{"compound": "tetragonal CO2 (carbon dioxide)", "space_group": "P4_2/mnm", "method": "PBEsol+D3(BJ)", "remark": "doubtful", "orientationally averaged effective hole mass (harmonic average) [m_0]": 3.605}
{"compound": "monoclinic Mg2ZrGeN4", "space_group": "P2/m", "method": "EV93", "orientationally averaged effective hole mass (harmonic average) [m_0]": 0.403}
{"compound": "Hf2N2BrI", "space_group": "Pmm2", "method": "r²SCAN+D3(BJ)", "remark": "doubtful", "orientationally averaged effective hole mass (harmonic average) [m_0]": 0.431}
{"compound": "orthorhombic Bi2Se3 (bismuth triselenide)", "space_group": "Pccn", "method": "PBEsol", "orientationally averaged effective hole mass (harmonic average) [m_0]": 0.350, "measured": "Bi2Se3 (R-3m): hole mass = 0.12 m_e"}